Calculated properties

crystal  space group  lab value  functional  remark  result
Al5InNSb5  No. 156  -  DFT (PBEsol)  -  electronic DOS in a window of about ±0.4 eV centered on the Fermi energy 0.135 states/eV per atom
GeSi4C  No. 44  -  PET-OMat-S (machine-learned potential)  without LO-TO splitting  ω_max(Γ) 764 1/cm
Co2Cu7  P-31m  -  DFT-LDA  -  volume per atom 10.7 Å³ per atom
Rh2UGe2  No. 139  a = 4.155, c = 9.771 Å (ThCr2Si2 type, polycrystal)  DFT (PBEsol)  -  a-axis lattice constant 4.033 Å; cell length c 10.34 Å; crystallographic density Dx 11.63 g cm⁻³; ⟨dNN⟩ 2.566 Å